| Compound | Case | Functional | Remark | Defect-induced initial-state ΔEB(O 1s) for one atom at a distance of 1.2 Å from the defect center [eV] | Defect-induced initial-state ΔEB(O 1s) for one atom at a distance of 1.4 Å from the defect center [eV] | Defect-induced initial-state ΔEB(Si 2p) for one atom at a distance of 1.9 Å from the defect center [eV] | Defect-induced initial-state ΔEB(Si 2p) for one atom at a distance of 2.5 Å from the defect center [eV] | Initial-state O 1s core-level shift (CLS) in binding energy due to the defect for a single atom at 2.8 Å from its centre (lower in value of 2 inequivalent sites there) [eV] | Defect-induced ΔEB(O 1s) (initial state, one atom 2.8 Å from the defect center, higher of 2 distinct values there) [eV] |
|---|---|---|---|---|---|---|---|---|---|
| SiO2 on (11-20) 4H-SiC | interstitial C (charge +2; 3.9 Å into the amorphous SiO2 from the interface; nearest its centre are C at 0.0 Å, O at 1.2 Å and O at 1.4 Å) in a stack | PBEsol on HSE06 geometries | atoms' shifts narrowly missed their lab check; one small model of the interface; includes a wider rearrangement of the stack; not converged with the cell's size | 0.27 | 1.06 | -0.05 | 0.60 | 0.22 | 0.41 |